thermally activated ALD of PtSi using Pt(PF₃)₄/Si₂Cl₆/H₂ cycles on PtSi(011) terminated by silicon (cell edges b < a < c) (doses: 10 Pa for 2 s then 100 Pa for 10 s then 100 Pa for 10 s, with 5 s purges) was studied in a mean-field microkinetic model on rev-vdW-DF2 (worse than guessing on published processes) (remark: this model missed its lab check; growth from the precursor alone may be false; saturation is unsure, as dense layers rebuild the surface; no growth of PtSi; that may be false, as this functional puts deposition too far uphill), where its net Pt growth per cycle at 100 °C equals 0.00 atoms/nm² and its net Si growth per cycle at 100 °C equals 0.00 atoms/nm².